First-principles data

TiMn2Se6 (P-3m1) (at 2 GPa) was studied in r²SCAN+rVV10, where its volumetric strain equals -5.191 %.